Task: estimate the RPBE result for a single Al adatom on bare CoSi2(111), ending in a Si-Co-Si trilayer (remark: the same calculation in r2SCAN+rVV10 missed its lab check on metal adatoms).
Answer: E_ads (vs. isolated atom, negative = bound) -3.814 eV

Q: What does r²SCAN+rVV10 give for an isolated Al atom on a graphene sheet under 3% in-plane biaxial tensile strain (remark: this method missed its lab check on metal adatoms)?
A: The E_ads (vs. isolated atom, negative = bound) is -1.260 eV.

Task: estimate the DFT (PBEsol) result for a Ti adatom on Ir(110) (remark: the same calculation in r2SCAN+rVV10 missed its lab check on metal adatoms).
Answer: E_ads (vs. isolated atom, negative = bound) -7.871 eV

Q: What does r²SCAN+rVV10 give for an Au adatom on Al(100) (remark: this method missed its lab check on metal adatoms)?
A: The E_ads (vs. isolated atom, negative = bound) is -4.311 eV.